r2SCAN+rVV10 gives H2S on unterminated Si(111)-(2×2) adatom/rest-atom surface (coverage 0.65 per nm², reacted: split into SH (on Si) and H (on Si), 1 S-H bond opened) (remark: this method missed its lab check; other products may be lower) an adsorption energy with surface reaction, referenced to the gas-phase molecule (exothermic negative) of -2.32 eV.